Computed values

* additional He atom in a-MoN, in one cell, at the highest saddle of the easiest endless path, with nearby atoms Mo 1.83, N 1.84, N 1.96, N 1.99, Mo 2.27 Å away: DFT (r2SCAN) (remark: a learned potential made the glass) imaginary vibrational frequency of He in the fixed host (lowest of three modes) 477 cm⁻¹, vibrational frequency of He in the fixed host (middle of three modes) 840 cm⁻¹, vibrational frequency of He in the fixed host (highest of three modes) 1103 cm⁻¹
* additional He atom in a-Ta$_4$N$_5$, in one cell, at the highest saddle of the easiest endless path, with nearby atoms N 1.88, N 1.88, N 1.90, Ta 1.98, Ta 2.44, Ta 2.48 Å away: DFT (r2SCAN) (remark: a learned potential made the glass) imaginary vibrational frequency of He in the fixed host (lowest of three modes) 513 cm⁻¹, vibrational frequency of He in the fixed host (middle of three modes) 936 cm⁻¹, vibrational frequency of He in the fixed host (highest of three modes) 1015 cm⁻¹